Within scalar-relativistic Hartree-Fock, a pair of neutral Hf and Re atoms in vacuum (lowest-energy spin-unrestricted solution found) (remark: unlike r2SCAN's) is found to have a net number of unpaired spins (0.45 Å apart) of 3, a net number of unpaired spins (0.5 Å apart) of 3 and a net number of unpaired spins (2 Å apart) of 3.

Within scalar-relativistic r2SCAN, an isolated pair of neutral Ar and K atoms (lowest electronic state found, spin-unrestricted) (remark: spin-contaminated, so the true ground state's may differ) is found to have a net number of unpaired spins (0.15 Å apart) of 1, a net number of unpaired spins (0.7 Å apart) of 1 and a net number of unpaired spins (1 Å apart) of 1.

an isolated pair of neutral Fe and Re atoms (lowest electronic state found, spin-unrestricted) was studied in scalar-relativistic LDA (remark: unlike r2SCAN's), where its net number of unpaired spins (0.5 Å apart) equals 1 and its net number of unpaired spins (2 Å apart) equals 3.

an isolated pair of neutral He and Pb atoms (lowest electronic state found, spin-unrestricted) was studied in scalar-relativistic r2SCAN, where its net number of unpaired spins (0.8 Å apart) equals 2, its net number of unpaired spins (0.9 Å apart) equals 2, its net number of unpaired spins (1 Å apart) equals 2, its net number of unpaired spins (1.1 Å apart) equals 2, its net number of unpaired spins (1.2 Å apart) equals 2 and its net number of unpaired spins (1.3 Å apart) equals 2.

Within scalar-relativistic r2SCAN, a pair of neutral Ca and Lu atoms in vacuum (lowest-energy spin-unrestricted solution found) is found to have a net number of unpaired spins (0.3 Å apart) of 3, a net number of unpaired spins (0.35 Å apart) of 3, a net number of unpaired spins (0.4 Å apart) of 3, a net number of unpaired spins (0.45 Å apart) of 1, a net number of unpaired spins (0.5 Å apart) of 1 and a net number of unpaired spins (0.6 Å apart) of 3.

a pair of neutral Mo and Te atoms in vacuum (lowest-energy spin-unrestricted solution found) was studied in scalar-relativistic Hartree-Fock (remark: unlike r2SCAN's), where its net number of unpaired spins (1.2 Å apart) equals 2, its net number of unpaired spins (1.3 Å apart) equals 4, its net number of unpaired spins (1.4 Å apart) equals 6, its net number of unpaired spins (1.5 Å apart) equals 6 and its net number of unpaired spins (1.6 Å apart) equals 6.

an isolated neutral Xe–Xe atom pair (lowest-energy spin-unrestricted solution found) was studied in scalar-relativistic LDA (remark: unlike r2SCAN's), where its net number of unpaired spins (0.6 Å apart) equals 4, its net number of unpaired spins (0.8 Å apart) equals 4 and its net number of unpaired spins (1.6 Å apart) equals 0.00.

a pair of neutral Co and Y atoms in vacuum (lowest-energy spin-unrestricted solution found) was studied in scalar-relativistic Hartree-Fock (remark: unlike r2SCAN's), where its net number of unpaired spins (1.8 Å apart) equals 2 and its net number of unpaired spins (2 Å apart) equals 2.